DFT results

TaNbSi₃C₅ (P3m1), Taᵢ× center, 40 atoms per supercell | r²SCAN | N(E) within ~0.4 eV of EF: 0.294 states/eV per atom
IrAsTe (P2₁/c), (100) facet, 12.4 Å thin film | PBEsol | specific surface energy: 0.85 J/m²
L12 Ni₃In, Be_Ni center, 1-in-24 replacement | SevenNet-0 (machine-learned potential) | energy of substitution: -0.11 eV
Ta₂IrAl₃ (P6₃/mmc), (101̄0) facet, 8.9 Å thin film | PET-OMat-S (machine-learned potential) | specific surface energy: 1.76 J/m²
HfTa₅C₆ (C2/m), Ti_Ta center (site 3 of 3), 1-in-15 replacement | r²SCAN | N(E) within ~0.4 eV of EF: 0.266 states/eV per atom
Ga₃B₂P₃Sb₂ (R3m), (112̄0) facet, 7.5 Å thin film | vdW-DF2 | EA: 4.46 eV
Ag₂HgGeSe₂Te₂ (Fmm2), (110) facet, 9.2 Å thin film | r2SCAN+rVV10 | valence band maximum below the vacuum level: 5.42 eV
MoNi7 (Fm-3m), Pb substituting for Mo, 1 in 4 | PBEsol+DMFT | highest long-lived on-site d-electron moment in the paramagnetic (PM) phase: 0.415 Bohr magnetons | max. instantaneous d moment: 1.786 Bohr magnetons
Fe₂CoNi₂ (R3̄m), (0001) facet, 10.1 Å thin film | MEAM (force field) | specific surface energy: 1.63 J/m²
Tl2MnSnCl6 (R-3), (11-20) surface, 3.7 Å film | r²SCAN (remark: not the ground state) | nearest-neighbor distance averaged over all atoms: 2.647 angstrom | film thickness (nucleus to nucleus): 2.631 angstrom | min. internuclear distance: 2.308 angstrom
V₃O₇ (Pmmn), Vac_O× center (site 1 of 3), 40-atom cell, O-rich growth conditions | rVV10 | energy of formation: 2.86 eV
Nb₆RuIn (Pm3̄), Ir_Ru center, 1-in-4 replacement | mBEEF | N(E) within ~0.4 eV of EF: 0.780 states/eV per atom
Ni₂Cu (C2/c), (001) facet, 6.1 Å thin film | HSEsol (remark: doubtful: it includes the strain energy of another functional's geometry) | specific surface energy: 1.47 J/m²
SrScAgTe₃ (P2₁/m), (001) facet, 9.5 Å thin film | HSE06 | theoretical minimum vertical band gap: 1.710 eV
Ce₂GeBr₂ (P3̄m1) | rev-vdW-DF2+SOC | theoretical band gap: 0.00 eV
MgLaCoAl₂ (P4/mmm), V_Al× center, 30 atoms per supercell | r²SCAN | average displacement of first-nearest-neighbor atoms away from the defect site: -0.004 angstrom | maximum host-atom displacement: 0.186 angstrom